DFT results

rhombohedral K3B6O10Cl (R3m), neutral B vacancy (3-fold site), 60-atom cell by PBEsol+D3 → cell spin magnetic moment 1 Bohr magnetons, max. atomic spin moment ms 0.724 Bohr magnetons
rhombohedral Ca3Lu4O9 (calcium lutetium oxide) (R3), neutral Lu self-interstitial, 32-atom cell by PBEsol (remark: doubtful) → cell spin magnetic moment 0.125 Bohr magnetons, max. atomic spin moment ms 0.019 Bohr magnetons
layered perovskite Sr2TiO4, Ta on the Ti site, 1 in 9 by HSE06 (remark: doubtful) → cell spin magnetic moment 0.500 Bohr magnetons, max. atomic spin moment ms 0.074 Bohr magnetons
B20 CoSi, vanadium on the Co site, 1 in 16 by MS-PBEl (remark: doubtful: the moment doesn't fit the electron count, so bands are partly filled on this k-mesh) → cell spin magnetic moment 3.4 Bohr magnetons, max. atomic spin moment ms 1.302 Bohr magnetons
monoclinic RbKAgP (rubidium potassium silver phosphide) (P21/m), neutral K vacancy, 32-atom cell by r2SCAN+D4 → cell spin magnetic moment 1 Bohr magnetons, max. atomic spin moment ms 0.110 Bohr magnetons
hexagonal LiNbO2 (lithium niobium oxide) (P63/mmc), Ce on the Nb site, 1 in 8 by TASK (remark: doubtful: the moment doesn't fit the electron count, so bands are partly filled on this k-mesh) → cell spin magnetic moment 0.875 Bohr magnetons, max. atomic spin moment ms 0.172 Bohr magnetons
fergusonite GdNbO4, H on the O site (4-fold site), 12.5% H by PBEsol → cell spin magnetic moment 13 Bohr magnetons, max. atomic spin moment ms 6.803 Bohr magnetons
lonsdaleite Si, W on a lattice site, 1 in 36 by r2SCAN → cell spin magnetic moment 2 Bohr magnetons, max. atomic spin moment ms 1.303 Bohr magnetons
cubic AlVO4 (aluminum vanadium oxide) (F-43m), Ge on the vanadium site, 1 in 4 by r2SCAN → cell spin magnetic moment 1 Bohr magnetons, max. atomic spin moment ms 0.146 Bohr magnetons
cubic MgTiF6 (magnesium titanium fluoride) (Fm-3m), Cu on the Mg site, 1 in 8 by PBEsol → cell spin magnetic moment 1 Bohr magnetons, max. atomic spin moment ms 0.788 Bohr magnetons
orthorhombic BeZn3O4 (beryllium zinc oxide) (Pmn21), Ag on the Zn site (site 1 of 2), 1 in 12 by AK13 → cell spin magnetic moment 1 Bohr magnetons, max. atomic spin moment ms 0.304 Bohr magnetons
Ta2VO6 (P42/mnm), Ru substituting for V, 1 in 4 by r2SCAN (remark: not the ground state) → cell spin magnetic moment 9 Bohr magnetons, max. atomic spin moment ms 2.213 Bohr magnetons
Ba2CaS3 (P-3m1), Na substituting for Ba, 1 in 8 by HSE06 (remark: doubtful) → cell spin magnetic moment 0.250 Bohr magnetons, max. atomic spin moment ms 0.024 Bohr magnetons
Rb2KNbO4 (I-42m), Ca substituting for K, 1 in 4 by OFR2 (remark: doubtful: the moment doesn't fit the electron count, so bands are partly filled on this k-mesh) → cell spin magnetic moment 0.778 Bohr magnetons, max. atomic spin moment ms 0.079 Bohr magnetons
trigonal In5GaP2As4 (P3m1), neutral In-on-P antisite defect (next to 4 In), 36-atom cell by AM05 (remark: doubtful: the moment doesn't fit the electron count, so bands are partly filled on this k-mesh) → cell spin magnetic moment 0.667 Bohr magnetons, max. atomic spin moment ms 0.098 Bohr magnetons
HfO2 (Pca21), Ca substituting for Hf, 1 in 8 by PBEsol → cell spin magnetic moment 2 Bohr magnetons, max. atomic spin moment ms 0.349 Bohr magnetons